Simulation summary

We ran PBEsol on HSE06 geometries on a carbon dopant on an aluminum site adjacent to interstitial hydrogen in alpha-aluminum oxide (charge -1, spin 1/2, about C1 symmetry, nucleus: Al with 6 O at 1.77 to 2.04 Å, 2.79 Å from the atom with the most spin) (remark: this charge is never the stable one; the isotropic part lacks core polarization) and found that its isotropic ²⁷Al HFCC is 35.3 MHz and its axial part b of the aluminum-27 hyperfine interaction (A∥ = A_iso + 2b) is 2.33 MHz.
We ran r2SCAN on HSE06 geometries on a carbon dopant on an aluminum site in aluminum nitride (charge 0, spin 1/2, about Cs symmetry, nucleus: Al with 4 N at 1.85 to 1.99 Å, 3.06 Å from the atom with the most spin, mean of 2 alike) (remark: the isotropic part lacks core polarization) and found that its isotropic ²⁷Al HFCC is 15.7 MHz and its axial part b of the aluminum-27 hyperfine interaction (A∥ = A_iso + 2b) is 1.46 MHz.